DFT results

## orthorhombic Ti3Fe9Si4 in Cmmm
r²SCAN results
volume: 11.1 Å³ per atom

## rhombohedral LaHf2Zn9 in R-3m
r²SCAN results
density: 8.91 g/cm³
energy above competing phases: 10 meV/atom
cohesive energy: 2.80 eV/atom
states at Fermi level: 0.48 per eV per atom

## BaTaO2(OH)3 in P1
r2SCAN+rVV10 results
shear modulus: 47 GPa
Young's modulus: 116 GPa

## tetragonal Ba3Sr6Pd in I4/m
r²SCAN results
calculated band gap: 0.00 eV

## Ra2BiScO6 in Fm-3m
r²SCAN results
density: 8.74 g/cm³
energy above competing phases: -95 meV/atom
cohesive energy: 5.23 eV/atom

## tetragonal Fe5Rh9Sn5 in I-4
GGA-PBE results
volume: 15.7 Å³ per atom

## cubic SrCeF6 in Fm-3m
r²SCAN results
volume: 24.1 Å³ per atom

## Bi2SnTe4 in R-3m
r2SCAN+rVV10 results
calculated least direct gap: 0.71 eV